Simulation summary

transition-state theory on PBEsol with r2SCAN+rVV10's prefactor run on single Cu adatom on one layer of pseudomorphic Mo on Ru(0001) (remark: not checked against measurements; the added element's arrangement is assumed) finished: rate per path of hopping in the easiest direction (25 °C) = 5.4e+10 s⁻¹
r2SCAN on r2SCAN+rVV10 geometries run on bare Rh(111), Si atom (bonded to 2 Cl, and to 3 Rh of the surface) of intact adsorbed SiCl2, coverage 1.01 per nm² (remark: at best metastable, as a reacted form is lower) finished: Bader charge of Si (ground state) = 1.95 e, Bader charge of Si (with the core hole, counting its charge) = 0.94 e, adsorbate's gain of Bader electrons with the core hole (which overstates the charge transfer) = 1.59
rev-vdW-DF2//r2SCAN+rVV10 run on NiAl (110) surface, bare before adsorption, with 17.3 × 10¹⁴ Br atoms/cm² adsorbed, removal of one surface atom as AlBr3(g), surface unit cell of 0.92 nm² (remark: not checked against measurements; a rebuilt layer, which a real surface needn't reach; an upper bound) finished: removal energy (at the easiest site found, with any ligands taken from the surface) = 0.22 eV
r2SCAN+rVV10//rev-vdW-DF2 run on CH3 adsorbed on Al-terminated γ-TiAl(110), 1.37 nm² surface supercell (remark: not checked against measurements; the slab's lower magnetic state isn't used) finished: mean adsorption energy per adsorbate (negative if bound) (0.7 per nm²) = -1.69 eV
PW6B95-D3(BJ)//ωB97X-D3(BJ) run on protonolysis reaction SiHCl3(g) + CH3OH(g) → SiHCl2OCH3(g) + HCl(g) finished: reaction enthalpy at 298 K = -24.7 kJ/mol
r2SCAN + T-matrix and Boltzmann transport run on zinc blende GeSi (F-43m), substitutional calcium on the germanium site (CaGe), ordered structure, charge state -2, off-center Ca, free-carrier scattering neglected (remark: this method missed its lab check on dopants that give free carriers; rough, as it's largely extrapolated to long waves; the real, disordered material conducts heat much less well; rough, as an atom is too loosely held to be harmonic) finished: lattice thermal conductivity at 300 K (1e21 defects/cm³) = 9.38 W/(m K)
B3LYP-D4/C-PCM run on third intermediate in the aqueous cleavage of the Si-O bond of Si(OH)F2-OSiH3 (a cluster model of SiO2) by HO2⁻ (keeping its O-O bond), 3 further explicit waters, etchant at 1 mol/L, associative path; at this point: adduct finished: Si-O distance (bond to the leaving group) = 1.994 Å
r2SCAN ΔSCF on r2SCAN+rVV10 geometries run on amorphous HfO2 with 6.7 OH per nm², O atom (bonded to C and Hf; accepting an H bond from O) of intact adsorbed Hf(OMe)4, coverage 0.84 per nm² (remark: its lab check passed, but had no case like this; one small patch, and a learned potential made the glass) finished: core-level O 1s binding energy (from the vacuum level of the adsorbate-free surface, calibrated to one measured line) = 535.93 eV, core-level O 1s binding-energy shift (relative to the substrate's own line) = 1.58 eV, initial-state part of the O 1s shift (relative to the substrate's own line) = 0.77 eV, final-state (screening) part of the O 1s shift (relative to the substrate's own line) = 0.81 eV
r2SCAN+rVV10//rev-vdW-DF2 run on the reaction CNH* → NH* + C* on Mo/Si-terminated tetragonal MoSi2(110) (remark: the same calculation in rev-vdW-DF2 missed its lab check) finished: activation barrier from the adsorbed reactant = 1.21 eV
rev-vdW-DF2 run on single Co adatom on 4H-SiC(0001), with one H on each top Si atom (remark: the same calculation in r2SCAN+rVV10 missed its lab check on metal adatoms) finished: adsorption energy from the free atom (negative if bound) = -2.660 eV
binary-encounter-Bethe (BEB) theory on Hartree-Fock orbitals with an ωB97M-V threshold run on gaseous GaH2Br, name: bromodihydridogallium (remark: not checked against measurements) finished: peak total electron-impact ionization cross section = 7.84 Å², electron energy at the peak of the ionization cross section = 64 eV
PBEsol on r2SCAN geometries run on interstitial Mo in amorphous TiB2, geometry-optimized from the largest cavities, site average (remark: the same calculation in r2SCAN missed its lab check; a learned potential made the glass; the glass settled further at some sites; single hops understate the barrier to diffusion) finished: barrier of the easiest single hop = 2.52 eV, solution energy at the easiest hop's saddle (against bulk Mo) = 1.61 eV